{"formula": "AgSnSb", "sg": "F-43m", "xc": "PBEsol+D3", "lowest zone-center optical phonon frequency (negative if imaginary) [cm-1]": 84.08}